Simulation summary

Within one-shot HSE06 on r2SCAN+rVV10 orbitals and geometries, a freestanding HfO2 thin film with (111) surfaces and 5 cation layers derived from the cubic P-43m structure (at -6% biaxial strain, bare, held to its symmetry) (remark: not checked against measurements; keeps its phase only while its symmetry is held; the k-mesh can miss a band edge) is found to have an electron affinity E_vac − EC (bulk EC, surface with positive bound polarization charge) of 2.15 eV and an E_vac − E_CBM(bulk) at the negative polar face of 2.46 eV. Within r2SCAN+rVV10, a free-standing (110) film of 6 cation layers cut from tetragonal (P42/nmc) ZrO2 (indexed on a 3.6 × 3.6 × 5.2 Å cell, with 1 × (3 O replaced by 2 N) on each face per 26 Å² cell) (remark: not checked against measurements; it may have no barrier to the lower form; only metastable; the k-mesh can miss a band edge) is found to have an EEA from the bulk CB edge on the high-vacuum-level side of the film of 3.70 eV and a χ (bulk CBM, lower-E_vac side) of 1.99 eV. Within one-shot HSE06 on r2SCAN+rVV10 orbitals and geometries, a free-standing (010) slab of monoclinic (P21/c) Hf0.5Zr0.5O2 with 6 cation layers (Hf and Zr occupying alternate planes, -3% equibiaxial strain, adsorbate-free) (remark: not checked against measurements; the k-mesh can miss a band edge) is found to have an EEA from the bulk CB edge on the high-vacuum-level side of the film of 3.51 eV and a χ (bulk CBM, lower-E_vac side) of 3.47 eV.